Simulation summary

We ran PBEsol+DMFT on Cs₂NaVI₆ (space group P3̄m1, #164) and found that its largest lasting moment of a d shell in the paramagnet is 2.181 μB and its largest instantaneous moment of a d shell is 2.433 μB.
We ran PBEsol+DMFT on SrFe₂O₆ (space group P6₃/mcm, #193) (at the lattice parameters of SrRu₂O₆) and found that its largest lasting moment of a d shell in the paramagnet is 2.980 μB and its largest instantaneous moment of a d shell is 3.238 μB.
We ran PBEsol+DMFT on MnAu₆Li (space group C2/m, #12) (at the lattice parameters of MnAu₆Zn) and found that its largest lasting moment of a d shell in the paramagnet is 3.886 μB and its largest instantaneous moment of a d shell is 3.966 μB.
When NiCu₆ (space group C2/m, #12) is calculated with PBEsol+DMFT, the largest lasting moment of a d shell in the paramagnet is 0.150 μB, the largest instantaneous moment of a d shell is 0.969 μB and the mass enhancement of the quasiparticles is 1.293.